rhombohedral Ti3Mg2 (space group R-3m) was studied in PBEsol, where its net moment equals 0.39 μB/atom.